Computed values

Formula  Space group  System  Functional  Remark  Result
YWC₂  Pnma  -  DFT-r2SCAN  -  crystal elongation from the Wulff construction 1.04; flatness of the equilibrium crystal shape 1.07; area fraction of the dominant facet family in the Wulff shape 23 %; ⟨γ⟩_Wulff 1.98 J/m^2; 5 nm particle formation energy -0.182 eV/atom; sphericity of the equilibrium crystal shape 0.96
V₂Cr₂C₃  Cmcm  -  DFT-r2SCAN  the magnetic order is undecided  largest site-resolved magnetic moment 1.70 μ_B
InPO₄·H₂O  P1̄  -  DFT-HSE06  -  net spin moment 0.00 μB/atom
Na₂HfTeO₆  R3̄  -  DFT-HSE06  -  formation energy per atom -2.11 eV/atom
MgCd₃S₄(110) slab  Pmn2₁  -  r2SCAN+rVV10  -  surface energy σ 0.57 J/m^2
NiGe₅₃  F4̄3m  -  DFT-HSE06  -  computed E_gap 0.00 eV
Y₂Ir₂Cu(011) slab  Immm  -  DFT-r2SCAN  -  workfunction 3.94 eV
Y₁₆CoW₇O₄₈  P1  -  r2SCAN0  -  volume per atom 12.8 A^3/atom
Sr₆Cd₅  Immm  -  DFT-r2SCAN  -  volume per atom 35.8 A^3/atom
Ba3CaRu2O9  P63/mmc  -  DFT-r2SCAN  -  density 6.01 g/cm^3; energy relative to competing phases -73 meV per atom; cohesive energy Ec 5.47 eV/atom
Mn₄Co₄GeSi₃  Pm  -  DFT-r2SCAN  -  largest site-resolved magnetic moment 3.44 μ_B; μ_0M_s 1.26 T; absolute value of the spin polarization at EF 41 %; energy change from FM to the most stable non-FM ordering 36 meV per magnetic atom
CeCoAl4  Pmma  -  DFT-r2SCAN  the magnetic order is undecided  largest site-resolved magnetic moment 0.91 μ_B; μ_0M_s 0.12 T; absolute value of the spin polarization at EF 72 %; energy change from FM to the most stable non-FM ordering 2 meV per magnetic atom
In₆WO₁₂  R3̄  -  HSEsol  -  formation energy per atom -1.80 eV/atom
CeNiGa  Pnma  (101) surface  DFT-r2SCAN  -  Ead of H using r²SCAN -0.80 eV; r²SCAN adsorption energy of CH₃ 0.12 eV; ΔE(H*) − ΔE(CH₃*) computed with r2SCAN -0.92 eV
Sr3Ca3Ru4O14  P1  -  DFT-r2SCAN  -  elastic shear modulus 65 GPa; elastic modulus 173 GPa
CdZn₇Ti₈N₁₆  P1  -  r2SCANh  -  net spin moment 0.00 μB/atom